Compound; Case; Functional; Remark; Result
reaction H2O* + O* → 2 OH* on Al-terminated RuAl(100) precovered with 20.5 O per nm²; simulation cell of 1.07 nm² in the surface plane; optB88-vdW//rev-vdW-DF2; "not checked against measurements; the surface itself rearranges; an adsorbed state may be short-lived; the layer rearranges into a higher form than its reference, and a lower one may exist; the layer has a lower arrangement that the search missed; may include a further rebuilding of the surface"; reaction energy for separately adsorbed reactants and products -2.68 eV
amorphous SiO₂ containing one OH for every six silicon atoms (simulated as Si₃₆O₇₅H₆); reaction Si-OH + HF → Si-F + H2O of one molecule with one Si-OH bond, at a representative 1.61 Å Si–O bond, with the attacked Si coordinated by 4 O, and the leaving O by 1 H and 1 Si at 127° to that bond; r2SCAN on r2SCAN+rVV10 geometries; "the same calculation in r2SCAN+rVV10 missed its lab check on reaction energies; the glass is a bond-switching model"; ΔE_rxn (vs. free molecule + empty glass, by-product removed to the gas phase, negative = favourable) -0.33 eV
decomposition of surface-bound CH₃NC(CH₂)O to surface-bound CH₃NC(CH)O and hydrogen adatom on Ru(10-11); -; optB88-vdW//rev-vdW-DF2; not checked against measurements; reaction energy for separately adsorbed reactants and products -0.12 eV
bare TiN(100); "reaction AlHMe2 → C2H6Al* + H* (by C-H scission, with the H going to the surface's N; AlHMe2 = hydridodimethylaluminium), 1.16 nm² cell"; rev-vdW-DF2//r2SCAN+rVV10; not checked against measurements; ΔE, separated reactants → adsorbed products -0.80 eV
amorphous TiO₂ with 4.1 OH per 100 Å² of surface; "reaction [C2H3O2]* + MoCl5 → Cl* + [C2H3O2]MoCl4* at a full inhibitor layer of acetic acid (bound by AcOH + OH* → C2H3O2* + H2O; 4.1 per nm²), less one molecule per cell,, lateral cell area: 1.46 nm²"; r2SCAN+rVV10; "not checked against measurements; one patch of a glass that a learned potential made; other bonds change too"; ΔE, separated reactants → adsorbed products -0.48 eV
H loss from cyclo[C(CH₃)CH₂CH₂CH₂CH₂CH₂]* to the surface, giving cyclo[C(CH₃)CH₂CH₂CH₂CH₂CH]* + H*, on Mo(110); -; rev-vdW-DF2; not checked against measurements; reaction energy for separately adsorbed reactants and products -0.79 eV
decomposition of surface-bound SiCl₃ to surface-bound SiCl₂ and chlorine adatom on Rh(111); -; rev-vdW-DF2; not checked against measurements; reaction energy for separately adsorbed reactants and products -0.71 eV
elementary step COOH* → CO* + OH* on CoSi(100) with mixed Co/Si termination; -; RPBE//rev-vdW-DF2; not checked against measurements; reaction energy for separately adsorbed reactants and products -1.27 eV
bare Cu(111) surface; "reaction Mo(cht)(CO)3 → C10H7MoO3* + H* (by C-H scission; Mo(cht)(CO)3 = tricarbonyl(cycloheptatriene)molybdenum), lateral cell area: 0.88 nm²"; r2SCAN+rVV10; not checked against measurements; ΔE, separated reactants → adsorbed products -1.43 eV
dissociation of adsorbed SiO into adsorbed O and Si on the Ni-terminated δ-Ni₂Si(100) surface (lattice parameters b < a < c); -; rev-vdW-DF2; "not checked against measurements; the surface itself rearranges"; reaction energy for separately adsorbed reactants and products 0.23 eV
decomposition of surface-bound WCl₃ to surface-bound WCl₂ and chlorine adatom on W(110); -; RPBE//rev-vdW-DF2; this method puts whole depositions too far uphill; reaction energy for separately adsorbed reactants and products -0.68 eV
dimer-reconstructed Si(100)-(2×1) surface with each dimer atom capped by one F; "etch step (*Si)2SiF2 → the surface without it + SiF2(g) (SiF2 leaving; once the site has reacted with 1 F2), lateral cell area of 1.18 nm²"; HSE06-D3(BJ)//r2SCAN+rVV10; r2SCAN+rVV10 missed its lab check on desorption; "reaction energy with the separated products as the final state 3.28 eV; product desorption energy 0.50 eV"